Crystal, Space group, Case, Functional, Remark, Result
SrCsH₂F, No. 123, +3% biaxial strain in the (001) plane, DFT-r2SCAN, without LO-TO splitting, top zone-centre optical mode 918 cm⁻¹
CaMn2Sn2, I4/mmm, -, DFT-PBEsol, -, cell volume per atom 22 Å³ per atom
CsAg3Br4, Pm-3m, -, DFT-PBEsol, -, θD from the mean sound velocity 137.4 K
WTa₂Si₆, No. 21, -, DFT-PBEsol, without LO-TO splitting, top zone-centre optical mode 429 cm⁻¹
beryllium dicarbide, No. 136, -, DFT-HSE06, -, calculated energy band gap 2.6 eV
Na₃TeF, No. 221, -, r2SCAN+D4, -, static relative permittivity 9
ordered In₀.₄Ga₀.₆As₀.₈Sb₀.₂, No. 160, +2% biaxial strain in the (0001) plane, PET-OMAD-S (machine-learned potential), -, cell volume per atom 27 Å³ per atom
GaZnAuSr, No. 160, -, DFT-HSE06, -, θD from the mean sound velocity 206.6 K
IrCuAl4, I422, -, DFT-HSE06, -, calculated energy band gap 0.0 eV
ordered LiSn₀.₅Ge₀.₅Br₃, No. 146, -, MACE-MPA-0+D3(BJ) (machine-learned potential), -, minimum optical phonon frequency ω_min at the Γ point (imaginary modes negative) 48.17 cm⁻¹
GdKTe₂, No. 166, +0.8% uniaxial strain along [0001], DFT-r2SCAN, -, magnetization M 1.8 Bohr magnetons per atom
YLaP₂, No. 123, -, MS2, doubtful: it includes the strain energy of another functional's geometry, ΔE_mix vs. Fm3̄m LaP and Fm3̄m YP 49.85 meV atom⁻¹